1. MnGa (space group R-3m), Cr substituting for Mn (site 1 of 3), 1 in 13: PBEsol (remark: doubtful) DOS within ~0.4 eV of E_F 0.821 states/eV per atom, DOS spin polarization near E_F 10.70 %, M_tot per cell 21.95 μ_B, largest local magnetic moment (spin contribution) 2.163 μ_B
2. Al4 Co1 Pt2 (space group C2/m): PBEsol calculated VBM–CBM gap 0.00 eV
3. diamond (C): HSE06@PBE calculated VBM–CBM gap 5.26 eV [experimental value: band gap = 5.47 eV (diamond II)]
4. Al1 O1 Y3 (space group R3̄m), point defect Fe_{Al}, 1-in-7 replacement: HSE06 (remark: doubtful) M_tot per cell 1.789 μ_B
5. LaFI2 (space group P63/mmc), sheet, 1 layer: BLYP+D3(BJ) electron affinity χ 3.54 eV
6. AlB2-type ZrB2 (space group P6/mmm), W substituting for Zr, 1 in 8: PBEsol DOS within ~0.4 eV of E_F 0.177 states/eV per atom
7. Cs1 Mo3 S3 (space group P6₃/m), (0001) facet, 8.8 Å thick layer: PET-MAD-S 1.6+D3(BJ) (machine-learned potential) surface energy γ 1.12 J m⁻²
8. Hf1 Mg1 Zn1, (100) surface slab, approximately 8 Å thick: r2SCAN E_vac − E_F 3.52 eV
9. Cl2 Cs1 Li1 (space group P4/nmm), point defect Te_{Cl} (6-fold site), 1-in-16 replacement: OFR2 M_tot per cell 1.001 μ_B, largest local magnetic moment (spin contribution) 0.416 μ_B
10. Ta2Pt2SiGe (space group Pm): r2SCAN DOS within ~0.4 eV of E_F 0.319 states/eV per atom, arithmetic mean of the Voigt and Reuss shear moduli 82.22 GPa, E_Hill 217.3 GPa, mixing enthalpy with respect to P21/m TaPtGe and P21/m TaPtSi 8.439 meV/atom, VRH Poisson's ratio 0.322, aggregate compressional wave velocity V_P 4.575 km s⁻¹
11. Ni1 Rh1 V1 Zn1 (space group P4mm), (110) facet, 3.8 Å thick layer: PBEsol surface energy γ 2.31 J m⁻²
12. Ge3 Si1 (space group P1̄), neutral point defect Va_{Ge} (site 3 of 6), in the silicon-rich limit, using a cell of 32 atoms: r2SCAN (remark: doubtful) energy of formation 2.64 eV
13. CsCl-type VTc, (110) facet, 4.2 Å thick layer: HSE06 (remark: doubtful: it includes the strain energy of another functional's geometry) surface energy γ 3.26 J m⁻²
14. Mo2Si3C5 (space group Imm2), (010) surface, 7.6 Å film: HSE06 DOS within ~0.2 eV of E_F 0.133 states/eV per atom
15. Ta6WMo5 (space group Immm), Sc substituting for Ta (next to 7 Mo and 1 W), 16.7% Sc: HSE06 DOS within ~0.4 eV of E_F 0.798 states/eV per atom
16. wolframite-type MgWO₄, point defect Bi_{Mg}, 1-in-4 replacement: r2SCAN substitution energy E_sub 6.01 eV
17. Y5Bi4S (space group I4/m), neutral Y vacancy (next to 4 Bi and 2 S), 30-atom cell: PBEsol DOS within ~0.4 eV of E_F 0.268 states/eV per atom
18. Br2 Ca1 Hg1 (space group R3̄m), (112̄0) facet, 4.1 Å thick layer: HISS valence band maximum below the vacuum level 6.12 eV
19. YC (space group C2/m): vdW-DF-cx DOS within ~0.2 eV of E_F 0.588 states/eV per atom
20. Ca1 La3 Te4 (space group P6₃/mmc), point defect Se_{Te} (next to 3 Ca and 3 La), 3.12% Se doping: r2SCAN cell length a 4.517 Å, unit cell dimension c 30.69 Å, average distance from the dopant site to its 6 nearest neighbors 3.134 Å, ΔV_atom/V_atom -0.521 %
21. Bi1 Sb1 Sn1 Te4 (space group P2/m), two-dimensional structure, layer count 1: rVV10 valence band maximum below the vacuum level 5.20 eV
22. O6 Sr1 W2 (space group C2/m): v2-sregTM calculated lowest direct bandgap 1.554 eV
23. Co1 Mo1 P1 (space group Pnma), (100) facet, 11.5 Å thick layer: LDA E_vac − E_F 5.24 eV
24. Ag2 Be1 S4 Si1 (space group I4̄), point defect Ge_{Si}, 1-in-5 replacement: r2SCAN cell length a 5.636 Å, unit cell dimension c 9.688 Å, average distance from the dopant site to its 4 nearest neighbors 2.229 Å, ΔV_atom/V_atom 0.675 %
25. hcp Co, point defect Ge_{Co}, 1-in-36 replacement: LDA (remark: doubtful) M_tot per cell 52.71 μ_B
26. Al4 Co3 Ni1 (space group P4/mmm), neutral point defect Oᵢ, supercell size: 32 atoms: r2SCAN+rVV10 DOS within ~0.4 eV of E_F 0.358 states/eV per atom, DOS spin polarization near E_F 13.00 %, M_tot per cell 3.951 μ_B, largest local magnetic moment (spin contribution) 0.711 μ_B
27. Cu3 Fe1 O6 (space group Cmmm): vdW-DF-cx (remark: not the ground state) DOS within ~0.4 eV of E_F 0.606 states/eV per atom, DOS spin polarization near E_F 6.21 %, largest local magnetic moment (spin contribution) 2.970 μ_B
28. Ta2W2Mo3P7 (space group P3m1), neutral W-on-Mo antisite (site 2 of 3), 56-atom cell: r2SCAN average outward breathing displacement of the defect's nearest neighbours -0.001 Å, largest displacement of a host atom 0.005 Å
29. Sr4Zn4BiAs3F4 (space group I4mm): r2SCAN E_f -2.04 eV per atom
30. Cr1 Ir2 Mn3 Ti6 (space group Amm2): r2SCAN magnetization M 0.21 Bohr magnetons per atom
31. Mo1 Se4 Ta2 Te2 (space group P3m1), point defect Sb_{Te} (site 2 of 2), 1-in-8 replacement: rVV10 substitution energy E_sub 1.02 eV
32. Co3 O6 Y1 (space group C2/m), point defect Mn_{Co} (site 1 of 2), 1-in-9 replacement: r2SCAN substitution energy E_sub -1.31 eV